First-principles data

DFT-PBEsol run on TaMnNiRh in I-4m2, on the lattice of TaMnIrRh finished: magnetization M = 0.00 μ_B/atom
DFT-HSE06 run on HfSeH2 in R3m finished: volume per atom = 11.9 Å³ per atom